r²SCAN gives Ruddlesden–Popper La2Ag2Ti3O10 an energy above the ground-state hull of 38 meV atom⁻¹, a cohesive energy of 6.23 eV per atom and a volumetric mass density of 6.24 g/cm^3.
r2SCAN+rVV10 gives SrLaCuTe3 in Cmcm a Vzz(Sr) of -2.95 ×10²¹ V/m², a ηQ(Sr) of 0.34, a magnitude of the Sr quadrupole coupling constant of 21.8 MHz, a highest pure quadrupole resonance frequency of strontium of 3.60 MHz, a Vzz(La) of 1.00 ×10²¹ V/m² and a ηQ(La) of 0.80.
r²SCAN predicts that tetragonal La2TiPt4Ga3 in P-4m2 has a ρλ along the worst axis of 119 ×10⁻¹⁶ Ω m².
r²SCAN gives SrPt2GaGe in P4/nmm an elastic modulus c11 of 141 GPa, an elastic modulus c12 of 68.7 GPa, an elastic modulus c13 of 105 GPa, an elastic modulus c33 of 139 GPa, an elastic modulus c44 of 38.7 GPa and an elastic modulus c66 of 6.0 GPa.
r²SCAN predicts that tetragonal Ni2PtZn in I4/mmm has an absolute local spin moment on Ni including SOC of 0.59 μB, an absolute local spin moment on Pt including SOC of 0.22 μB and a total ms (with SOC) of 1.27 μB per formula unit.
r2SCAN+U gives PbVO(PO4) in P-1 a closest P–O contact distance of 1.53 Å, a closest V–O contact distance of 1.95 Å and a closest Pb–O contact distance of 2.25 Å.
r²SCAN predicts that SrCaAuN in Cmcm has an elastic modulus c11 of 104 GPa, an elastic modulus c12 of 31.2 GPa, an elastic modulus c13 of 36.1 GPa, an elastic modulus c22 of 80.0 GPa, an elastic modulus c23 of 44.7 GPa and an elastic modulus c33 of 114 GPa.
HSE06 predicts that tetragonal LiCuIn2S4 in I-4 has a theoretical electronic band gap of 2.00 eV.
r2SCAN+rVV10 predicts that rhombohedral BaSr2Zn2Si2 in R-3m has a mean imaginary dielectric constant ε₂ due to interband transitions at wavelengths of 800 to 2500 nm of 13.
HSE06 predicts that KBe2B3O7 in C2/c has a theoretical electronic band gap of 7.36 eV.
r²SCAN predicts that orthorhombic Fe3Co3Ni2 in Immm has a Vzz(Ni) of 1.37 ×10²¹ V/m², a ηQ(Ni) of 0.22, a magnitude of the Ni quadrupole coupling constant of 5.35 MHz and a highest pure quadrupole resonance frequency of nickel of 2.70 MHz.
r2SCAN+rVV10 gives triclinic PtVS4 in P1 a G-modulus of 23.1 GPa, a Young's modulus of 58.7 GPa, a transverse contraction ratio of 0.27, a volumetric mass density of 5.41 g/cm^3, a hydrostatic bulk modulus of 32.9 GPa and a universal anisotropy of 5.8.
r2SCAN+U predicts that monoclinic Eu2ZnNiO6 in P21/c has an effective mass of electrons in the [10−1] direction of 7.4 mₑ, a mn* at 21° to the bc-plane normal of 8.2 mₑ and an electron effective mass along b of 11 mₑ.
r2SCAN+U shifted to the HSE06 gap gives LiUGeO5 in C2/c a refractive index at 589 nm in a direction 6° from the a axis of 1.87, a refractive index nb at 589 nm of 1.90 and a principal refractive index at 589 nm (axis nearly normal to the ab plane) of 1.95.
r²SCAN predicts that rhombohedral HgRhF6 in R-3 has an average QTAIM charge of Hg of 1.42 e, an average QTAIM charge of Rh of 2.04 e and an average QTAIM charge of F of -0.58 e.
r2SCAN+rVV10 predicts that orthorhombic MnSn2Te3 in Pnma has a Vzz(Mn) of -1.79 ×10²¹ V/m², a ηQ(Mn) of 0.79, a magnitude of the Mn quadrupole coupling constant of 14.3 MHz and a highest pure quadrupole resonance frequency of manganese of 3.91 MHz.
r2SCAN+U gives BiNiO(AsO4) in P-1 a mean Ni spin magnetic moment including the spin polarization it induces of 2 μB.
r²SCAN gives tetragonal YCuSi in I41md (remark: metallic, and in good metals electrons carry most of the heat) a ratio of bulk modulus to shear modulus of 1.82, a speed of longitudinal sound waves of 5.82 km/s, a shear wave velocity of 3.28 km/s, an average acoustic velocity of 3.64 km/s, a ΘD of 408 K and a minimum lattice thermal conductivity of 0.98 W/(m K).
r2SCAN+U predicts that rhombohedral Ni2Fe3Nb(PO4)6 in R3 has an effective mass of electrons of 24.00 mₑ.
r²SCAN gives tetragonal Mg5AuGa4 in P4/mmm a ρλ along the worst axis of 9.66 ×10⁻¹⁶ Ω m².
r2SCAN+rVV10 shifted to the HSE06 gap predicts that rhombohedral BaSrAsI in R3m has a long-wavelength index of refraction of 2.37, an optical dielectric constant of 5.62, a n at 589 nm of 2.81, a birefringence Δn at long wavelengths of 0.010, a refractive-index anisotropy at 589 nm of 0.118 and a lowest photon energy with direct absorption coefficient α_dir ≥ 1 μm⁻¹ of 2.05 eV.
r²SCAN predicts that Mn2Pd8Si in Immm has a ρλ along the worst axis of 30.9 ×10⁻¹⁶ Ω m².
r²SCAN predicts that monoclinic Cs3RbZn2Ge2 in Pm has a theoretical Eg^dir of 0.70 eV.
r²SCAN predicts that tetragonal Fe6RhIr in P4/mmm has a closest Fe–Rh contact distance of 2.54 Å, a minimum Fe–Fe interatomic distance of 2.55 Å and a closest Fe–Ir contact distance of 2.55 Å.
r²SCAN predicts that 8-MnP4 in C2/c has an effective mass of electrons of 1.50 mₑ.
r²SCAN predicts that cubic GdMg2Ag in Fm-3m has a N(EF) of 0.39 per eV per atom.
r²SCAN gives tetragonal Sc2RuZn in P4/mmm a Sc 3d projected DOS at the Fermi level (states/eV per Sc atom) of 0.59, a Ru 4d projected DOS at the Fermi level (states/eV per Ru atom) of 0.28 and a Zn 3d projected DOS at the Fermi level (states/eV per Zn atom) of 0.014.
r2SCAN+rVV10 gives triclinic C16H12CdN10O6 in P-1 a number of 2p electrons per nitrogen atom in filled states of 3.1, a centroid of the occupied N 2p PDOS (E_VBM = 0) of -4.31 eV, a number of 1s electrons per hydrogen atom in filled states of 0.7 and a centroid of the occupied H 1s PDOS (E_VBM = 0) of -5.34 eV.
r²SCAN gives monoclinic LiSb(BO3)2 in P21/c a density-of-states mass of conduction electrons of 1.4 mₑ, a NC (300 K) of 4.2e+19 cm^-3, a splitting between the lowest and second-lowest conduction bands of 0.68 eV, an effective hole mass of 5.8 mₑ, a valence band DOS mass of 10 mₑ and an effective density of states for holes at room temperature of 8.2e+20 cm^-3.
r2SCAN+rVV10 gives orthorhombic LaTiBi3 in Pbcm an unscreened plasma frequency of 3.61 eV, an rms band velocity at the Fermi level of 5.77 ×10⁵ m/s, a ρλ of 25.4 ×10⁻¹⁶ Ω m², a smallest intraband plasma frequency of 1.04 eV, a largest principal plasma frequency of 4.67 eV and an electrical resistivity times electron mean free path (ρ·λ) for transport along the best axis of 16.7 ×10⁻¹⁶ Ω m².
r²SCAN gives monoclinic Ag3Au4Al2 in C2/m an unscreened intraband plasma energy of 6.38 eV, a lowest bare plasma energy over all polarisations of 5.70 eV, a −ε′/ε″ (633 nm) of 1.3, an αs (opaque sample) of 24 %, a luminous transmittance T_lum for a 10 nm thin film of 31 % and a width of the hyperbolic frequency range of 0.00 eV.
r²SCAN predicts that orthorhombic Hf2Ni3P3 in Pnma has an elastic modulus c44 of 96.2 GPa, an elastic modulus c55 of 87.2 GPa and an elastic modulus c66 of 131 GPa.